Simulation summary

Compound & Space group & Functional & Colour CIELAB (L*) & Colour CIELAB (a*) & Colour CIELAB (b*) & Colour CIELAB (C*) \\
\hline
CuAu₅Al & Cmcm & r2SCAN meta-GGA & 83 & 1 & 5 & 5 \\
Pd₅Zn₂In & Pbam & r2SCAN meta-GGA & 84 & 1 & 6 & 6 \\
MgAl₅ & Amm2 & r2SCAN meta-GGA & 97 & 0.00 & 0.00 & 0.00 \\
Zr₃PtS & Cmcm & r2SCAN meta-GGA & 80 & -2 & 9 & 9 \\
Sc₂IrCuGa₄ & Amm2 & r2SCAN meta-GGA & 77 & 2 & 5 & 5 \\
NbRh5In4 & P4/mmm & r2SCAN meta-GGA & 77 & -2 & 4 & 4 \\
HfZrAuC & R3m & r2SCAN meta-GGA & 72 & 4 & 2 & 5 \\
Ca₄Ir₂Zn₃ & C2/m & r2SCAN meta-GGA & 76 & 0.00 & 7 & 7 \\
ScZr₂Co₃ & P4/mmm & r2SCAN meta-GGA & 74 & -1 & -5 & 5 \\
Mg2Cu3In & P63/mmc & r2SCAN meta-GGA & 88 & -3 & 4 & 5 \\
Ca₃Cu₂Zn₂Si₄ & Immm & r2SCAN meta-GGA & 68 & 7 & -6 & 9 \\
Ba₂Au₃Al₄Sn & P4̄m2 & r2SCAN meta-GGA & 79 & 1 & 6 & 6 \\